Simulation summary

We ran GGA-PBEsol on NbN (niobium mononitride) (P-62m) and found that its net moment is 0.00 μB/atom. We ran r²SCAN on yttrium technetium oxide (Y2Tc2O7) (Fd-3m) and found that its net moment is 0.00 μB/atom. We ran r2SCAN+rVV10 on silver molybdenum telluride (AgMo6Te6) (C2/m) and found that its net moment is 0.00 μB/atom. When copper zinc germanide (Cu2ZnGe2) (P63/mmc) is calculated with r²SCAN, the net moment is 0.00 μB/atom. When tantalum selenide (TaSe) (P21/m) is calculated with r2SCAN+rVV10 (remark: the magnetic order is undecided), the net moment is 0.04 μB/atom. When gadolinium niobium oxide (Gd2Nb2O7) (Fd-3m) is calculated with r2SCANh (remark: the magnetic order is undecided), the net moment is 0.00 μB/atom. When gold molybdenum telluride (Au4MoTe4) (P-3) is calculated with r2SCAN+rVV10, the net moment is 0.00 μB/atom. When NiTeO4 (P-421m) is calculated with r2SCAN+U, the net moment is 0.00 μB/atom. When aluminum iridium oxide (Al2IrO6) (P-31m) is calculated with r2SCAN+rVV10 (remark: the magnetic order is undecided), the net moment is 0.00 μB/atom. We ran r2SCAN+U on cobalt iron vanadium oxide (CoFe3V2O10) (C2) and found that its net moment is 0.00 μB/atom. We ran r2SCAN+rVV10 on Mg2SnPBr3 (P4/nmm) and found that its net moment is 0.00 μB/atom. When NiIn2GeO6 (R3) is calculated with r2SCAN+U (remark: the magnetic order is undecided), the net moment is 0.20 μB/atom. When strontium molybdenum oxide (Sr2MoO5) (P21/c) is calculated with r²SCAN, the net moment is 0.00 μB/atom. When KTlBiF6 (P3) is calculated with r²SCAN, the net moment is 0.00 μB/atom. We ran r2SCAN+U+rVV10 on lanthanum vanadium fluoride (LaVF7) (P-1) (remark: the magnetic order is undecided) and found that its net moment is 0.11 μB/atom. When W2SiO6 (C2/m) is calculated with r2SCAN+rVV10, the net moment is 0.00 μB/atom.